Computed values

InGa3Sn2 [Cmmm], 119Sn Mössbauer spectrum by r2SCAN -> chemical isomer shift of tin relative to SnO$_{2}$ or CaSnO$_{3}$ 2.76 mm/s, QS(Sn) 0.28 mm/s, principal EFG component V$_{zz}$ at the Sn site -3.32 ×10²¹ V/m², η$_{Q}$(Sn) 0.09
La$_{3}$Cu$_{2}$Sn$_{2}$ [Immm], 119Sn nuclear gamma resonance (NGR) spectrum by r2SCAN -> chemical isomer shift of tin relative to SnO$_{2}$ or CaSnO$_{3}$ 1.80 mm/s, QS(Sn) 0.42 mm/s, principal EFG component V$_{zz}$ at the Sn site -4.85 ×10²¹ V/m², η$_{Q}$(Sn) 0.47
Ca$_{2}$ZrSnO$_{6}$ [R3], 119Sn nuclear gamma resonance (NGR) spectrum by r2SCAN -> chemical isomer shift of tin relative to SnO$_{2}$ or CaSnO$_{3}$ 0.07 mm/s, QS(Sn) -0.14 mm/s, principal EFG component V$_{zz}$ at the Sn site 1.65 ×10²¹ V/m², η$_{Q}$(Sn) 0.00
La$_{3}$CoGa$_{3}$Sn$_{2}$ [P$\bar{6}$2m], 119Sn nuclear gamma resonance (NGR) spectrum by r2SCAN -> chemical isomer shift of tin relative to SnO$_{2}$ or CaSnO$_{3}$ 2.04 mm/s, QS(Sn) 1.80 mm/s, principal EFG component V$_{zz}$ at the Sn site -21.7 ×10²¹ V/m², η$_{Q}$(Sn) 0.00